{"formula": "tetragonal Ba2 O4 Y1", "sg": "I4/mmm", "xc": "r²SCAN", "density [g/cm³]": 5.51, "energy above competing phases [meV/atom]": 115, "cohesive energy [eV/atom]": 5.69, "states at Fermi level [per eV per atom]": 0.57}
{"formula": "CoRh2", "sg": "P63/mmc", "xc": "r²SCAN", "density [g/cm³]": 11.28, "energy above competing phases [meV/atom]": 32, "cohesive energy [eV/atom]": 5.19, "states at Fermi level [per eV per atom]": 0.81}
{"formula": "monoclinic Hg4 Se7 Th1", "sg": "C2", "xc": "r2SCAN+rVV10", "density [g/cm³]": 7.40, "cohesive energy [eV/atom]": 2.91}
{"formula": "trigonal B16 N25 Ta9", "sg": "P3", "xc": "r²SCAN", "density [g/cm³]": 9.11, "cohesive energy [eV/atom]": 6.91, "states at Fermi level [per eV per atom]": 0.093}
{"formula": "orthorhombic Ga1 Ir1 Sc1 Zn1", "sg": "Pmn21", "xc": "r²SCAN", "density [g/cm³]": 10.13, "cohesive energy [eV/atom]": 4.54, "states at Fermi level [per eV per atom]": 0.311}
{"formula": "CuGaGe2As4", "sg": "I-4", "xc": "r²SCAN", "density [g/cm³]": 5.42, "energy above competing phases [meV/atom]": -7}
{"formula": "orthorhombic Bi1 N1 Ni3", "sg": "Cmcm", "xc": "r2SCAN+rVV10", "density [g/cm³]": 8.94, "energy above competing phases [meV/atom]": 17, "cohesive energy [eV/atom]": 4.41, "states at Fermi level [per eV per atom]": 0.68}
{"formula": "MgTi2Au", "sg": "P42/mmc", "xc": "r²SCAN", "density [g/cm³]": 7.71, "energy above competing phases [meV/atom]": 110, "cohesive energy [eV/atom]": 3.92, "states at Fermi level [per eV per atom]": 0.84}
{"formula": "triclinic Mg1 Mo2 Se7", "sg": "P1", "xc": "r2SCAN+rVV10", "density [g/cm³]": 5.62, "energy above competing phases [meV/atom]": 258, "cohesive energy [eV/atom]": 3.77}
{"formula": "orthorhombic N4 Ta1 Tb1 Ti1", "sg": "Pbca", "xc": "r²SCAN", "density [g/cm³]": 9.15, "energy above competing phases [meV/atom]": -4}
{"formula": "monoclinic B2 O4 V1", "sg": "P21/c", "xc": "r2SCAN+U", "density [g/cm³]": 3.88, "energy above competing phases [meV/atom]": 54}
{"formula": "fergusonite LaNbO4", "sg": "C2/c", "xc": "r²SCAN", "density [g/cm³]": 5.85, "energy above competing phases [meV/atom]": -84, "cohesive energy [eV/atom]": 7.05, "expt.": "density = 5.906 g/cm³ (monoclinic, powder, X-ray density, XRD unit cell)"}